Computed values

the CrMo3C2N2(11-20) surface (P3m1, no. 156) (4.2 Å slab) was studied in GGA-PBEsol, where its WF equals 4.25 eV.
Within r²SCAN, bismuth substituting for titanium (Bi(Ti)) in B2 TiCo (Pm-3m, no. 221) (on 1 of 16 sublattice sites) is found to have an a-axis lattice constant of 3.006 Å, a mean dopant–neighbour distance over the 8 closest atoms of 2.700 Å and a relative change in volume per atom of 1.790 %.